First-principles data

ordered Mg₀.₂₅Hg₀.₂₅Cd₀.₅Se in No. 121, (101)-oriented surface, top layer half a layer of Hg, then Se, from the bulk band edges / r2SCAN+rVV10 / conduction band minimum below the vacuum level: 5.2 eV
CuPt-ordered Ga₀.₅Al₀.₅As, (11-20)-oriented surface, top layer GaAlAs₂, then GaAlAs₂, from the bulk band edges / r2SCAN / conduction band minimum below the vacuum level: 4.0 eV